First-principles data

## Sr4Al6O12S [I-43m]
r2SCAN results
high-frequency dielectric constant ε_∞: 2.68
lattice contribution to the permittivity ε_latt: 6.59
refractive index: 1.64
optical anisotropy Δn: 0.000
electronic zero-frequency reflectivity R(0): 0.058
α_e: 34.2 Å³ per formula unit

## O₆TeTiZn [P-31c, No. 163], electron transport
r2SCAN + spin-orbit coupling results
absolute Seebeck coefficient S(T = 300 K) at doping level N = 1e+18 cm⁻³: -540 μV/K
absolute Seebeck coefficient S(T = 300 K) at doping level N = 1e+19 cm⁻³: -344 μV/K
absolute Seebeck coefficient S(T = 300 K) at doping level N = 1e+20 cm⁻³: -169 μV/K
absolute Seebeck coefficient S(T = 300 K) at doping level N = 1e+21 cm⁻³: -48 μV/K

## Ag₂Nb₄O₁₁ [Cc, No. 9], at 300 K
r2SCAN results
median mean free path Λ of thermal energy carriers: 1.2 nm
median group velocity of heat-carrying phonons: 1.8 km/s
median phonon lifetime (heat-carrying modes): 0.57 ps

## Ba₂InLuSe₅ [Cmc2₁, No. 36]
r2SCAN+rVV10 results
max. phonon frequency: 252 cm-1
ω_LO,max at Γ: 252 cm-1
average phonon frequency: 117 cm-1
first-moment Debye temperature: 225 K
widest gap in the phonon density of states: 17 cm-1
phonon zero-point energy E_ZP: 21.8 meV atom⁻¹